Q: What does r²SCAN give for Mo4Ta5V (P4/mmm)?
A: The formation energy is -0.15 eV per atom.

Task: estimate the r²SCAN result for a magnesium dopant on a silicon site in chalcopyrite-type zinc silicon diphosphide (1 in every 10 substituted).
Answer: a-axis length 5.381 Å, c-axis length 10.61 Å, ⟨dNN⟩ (dopant site, 4-fold coordination) 2.472 Å and atomic volume change ΔΩ/Ω0 1.462 %

Task: estimate the vdW-DF3-opt2 result for neutral antisite zinc on the calcium sublattice (next to 6 Cu and 6 P) in Ca3Cu2P4Zn2 (P-3m1) (33-atom cell, μi = μi(pure element)) (remark: doubtful: it includes the strain energy of another functional's geometry).
Answer: defect formation enthalpy ΔHf 3.46 eV

In experiments on Au (phase not stated), the work function is 5.1 eV (typical value, very clean surface).
Task: estimate the r²SCAN result for the (0001) surface of Au (R-3m) (4.8 Å film) (remark: doubtful).
Answer: work function 5.57 eV

Task: estimate the PBEsol+DMFT result for an indium dopant on an iron site in FeO3Rb3 (C2/m) (1 in every 4 substituted).
Answer: largest long-lived d-shell local moment in the paramagnetic state 4.651 μB and largest instantaneous d-electron local moment 4.684 μB

Task: estimate the r2SCAN+rVV10 result for Ru substituting for Rh in ScRhTe (F-43m) (1 in 8).
Answer: energy of substitution 1.34 eV

Q: What does LDA give for a zinc dopant on a cadmium site (site 1 of 4) in Cd6S5Se (R3) (1 in every 12 substituted) (remark: doubtful: it includes the strain energy of another functional's geometry)?
A: The energy of substitution is -0.26 eV.

Task: estimate the LDA result for a selenium dopant on an oxygen site in InOY3 (P63/mmc) (1 in every 6 substituted) (remark: doubtful: it includes the strain energy of another functional's geometry).
Answer: energy of substitution 4.91 eV

Task: estimate the PBEsol result for fluorite plutonia.
Answer: maximum local spin moment 3.689 μB

Task: estimate the r²SCAN result for the neutral scandium self-interstitial in Mg2NSc6 (Fm-3m) (36-site supercell).
Answer: maximum host-atom displacement Δr_max 3.210 Å

Q: What does HSE06 give for a neutral oxygen vacancy (4-fold site) in KO8S2V (R-3) (36-site supercell)?
A: The computed occupied-unoccupied gap is 3.278 eV, the total magnetization of the cell is 6 μB and the maximum local spin moment is 1.870 μB.

Q: What does PET-MAD-S 1.6 (machine-learned potential) give for Pt4TaZn3 (P4/mmm)?
A: The C44 is 103.5 GPa and the isotropic Poisson ratio (VRH) is 0.330.